Simulation summary

Formula; Space group; Functional; Computed energy band gap [eV]
BaCdAsF; P4/nmm; HSE06 hybrid DFT; 1.65